formula; space group; system; functional; remark; result
Bi2WO6; Aea2, #41; uniaxial [001] strain of -1.6%; DFT-PBEsol; -; "maximum first-shell bond length around tungsten 1.870 angstrom; average Poisson strain 0.292 %"
Ba2TiSnO6; P4/mmm, #123; (001) plane strained biaxially by +1.5%; DFT-PBE; -; "E_strain 5.209 meV atom⁻¹; average in-plane normal stress (+ tensile, − compressive) 4.057 GPa"
SbAlPAs; Pmm2, #25; -; PW91; -; mean atomic volume 22.7 A^3/atom
alpha-NaOH; Cmcm, #63; (001) plane strained biaxially by +4.5%; DFT-r2SCAN; doubtful; minimum first-shell distance around Na 2.287 angstrom
MoSSe; -; sheet, +2% biaxial strain in its plane; DFT-r2SCAN; doubtful; electron affinity (EA) 4.19 eV
HgZnSSe; P3m1, #156; -; vdW-DF-C09; -; mean atomic volume 24.2 A^3/atom
Al2GaP3; Cc, #9; (001) plane strained biaxially by -1.5%; GW (G₀W₀@PBE); -; calculated minimum direct band gap 2.576 eV
PbHgSSe; P4/mmm, #123; -; DFT-PBEsol; -; formation enthalpy -0.26 eV atom⁻¹
ordered InSe0.5S0.5; R3m, #160; (0001) plane strained biaxially by +0.75%; PET-OMAD-S+D3(BJ) (machine-learned potential); -; "E_strain 0.858 meV atom⁻¹; average in-plane normal stress (+ tensile, − compressive) 0.721 GPa"
NiCoPt2; Cmmm; -1% biaxial strain in the (010) plane; MACE-MPA-0 (machine-learned potential); -; mean atomic volume 13.4 A^3/atom
WMo5N6; C2/m, #12; -; DFT-r2SCAN; -; D(E) averaged from about 0.4 eV below to about 0.4 eV above E_F 0.464 states/eV per atom
LaPb2TaO6; C2/m, #12; -; DFT-r2SCAN; -; mean atomic volume 15.6 A^3/atom
GeNbO3; Amm2, #38; -; SevenNet-0 (machine-learned potential); -; lowest zone-centre optic mode frequency (negative when imaginary) -139.7 cm⁻¹
Ba3Zr2HfO9; P-3m1, #164; -; DFT-PBE; -; "ρ 6.771 g cm⁻³; mean nearest-neighbor separation 2.279 angstrom; lattice constant a 5.963 angstrom; cell parameter along the c axis 7.303 angstrom; mean Hf-site bond distance (CN = 6) 2.096 angstrom"
TiSn2GeO8; P-1, #2; -; LDA+U; -; mean atomic volume 11.0 A^3/atom
SnGeSSe; P2_1/m, #11; -; rev-vdW-DF2; -; "lattice constant a 4.288 angstrom; unit-cell parameter b 3.984 angstrom; cell parameter along the c axis 11.29 angstrom; ρ 5.209 g cm⁻³; mean nearest-neighbor separation 2.561 angstrom; conventional unit-cell parameter β 91.17 °"
fluorite-type VH2; -; -; DFT-PBEsol; -; "D(E) averaged from about 0.2 eV below to about 0.2 eV above E_F 0.475 states/eV per atom; average band velocity magnitude at E_F 3.426 10⁵ m/s"
MnCu5; P2/m, #10; [001] axis strained by +2.25%, remaining dimensions unchanged; DFT-PBE; -; calculated E_gap 0.00 eV
HfGeO4; I41/a; -; DFT-r2SCAN; -; "isotropic shear modulus μ (Hill approximation) 104.6 GPa; E_Hill 273.7 GPa; elastic stiffness coefficient c11 443.2 GPa; elastic stiffness coefficient c12 183.0 GPa; elastic stiffness coefficient c13 144.4 GPa"
Sn3CdSe4; C2/m, #12; -; rev-vdW-DF2; -; formation enthalpy -0.43 eV atom⁻¹
InSe; -; sheet, under an in-plane biaxial strain of +1%; PET-OMat-S (machine-learned potential); without LO-TO splitting; top zone-centre optical mode 211 cm⁻¹
β-HScO2; -; -; DFT-PBEsol; -; static dielectric constant 16.0
ordered Mg0.5Zn0.5; P6_3/mmc, #194; uniaxial [0001] strain of +1.2%; DFT-PBE; doubtful; E_strain 0.155 meV atom⁻¹
In2GaP3; P3m1; +0.5% biaxial strain in the (0001) plane; DFT-PBEsol; -; "lattice constant a 4.073 angstrom; cell parameter along the c axis 9.932 angstrom; ρ 4.566 g cm⁻³; mean nearest-neighbor separation 2.452 angstrom; minimum first-shell distance around P 2.352 angstrom; maximum first-shell bond length around phosphorus 2.548 angstrom"